Calculations on the reaction SiHCl(g) + H* → SiH2Cl* (insertion in a surface bond) at a surface Si atom on (110) face of silicon capped with hydrogen atoms (periodic surface cell, 1.25 nm²) with HSE06-D3(BJ)//r2SCAN+rVV10 (remark: not checked against measurements) yield a ΔE_ads before reaction (negative if bound) of -0.87 eV and an energy of reaction, from isolated reactants to product of -2.55 eV.